Compound & Space group & System & Theory & Remark & Effective formation energy at low temperature (stoichiometric crystal) [eV] \\
\hline
Al8Mo3 & C2/m, monoclinic & point defect Al_Mo, the 4i Mo site, cell with β = 101° & PBEsol + dilute-defect thermodynamics & not checked against measurements & 1.71 \\
Al3Hf & I4/mmm, tetragonal & point defect Al_i, D022 structure & PBEsol + dilute-defect thermodynamics & not checked against measurements; a host atom left its site as it relaxed & 1.08 \\
Al3Y & P63/mmc, hexagonal & point defect Al_Y & RPBE + dilute-defect thermodynamics & not checked against measurements & 1.46 \\
zirconium trialuminide (Al3Zr) & I4/mmm, tetragonal & point defect Zr_Al, the 4d Al site, D023 structure & PBEsol + dilute-defect thermodynamics & not checked against measurements & 1.95 \\
Al3Lu & Pm-3m, cubic & point defect Al_Lu & RPBE + dilute-defect thermodynamics & not checked against measurements & 1.36 \\
Al5W & P6322 & W on Al's site, the 6g Al site & r²SCAN + dilute-defect thermodynamics & not checked against measurements & 2.09 \\
copper dialuminide (CuAl2) & I4/mcm, tetragonal & point defect Cu_i & PBEsol + dilute-defect thermodynamics & not checked against measurements & 1.19 \\
pentatungsten trisilicide (W5Si3) & I4/mcm, tetragonal & point defect W_Si, the 8h Si site & RPBE + dilute-defect thermodynamics & not checked against measurements & 0.38 \\
PdAl & P213, cubic & point defect Al_Pd & r²SCAN + dilute-defect thermodynamics & not checked against measurements & 1.58 \\
Al2Y & Fd-3m, cubic & point defect Al_Y & r²SCAN + dilute-defect thermodynamics & not checked against measurements & 1.93 \\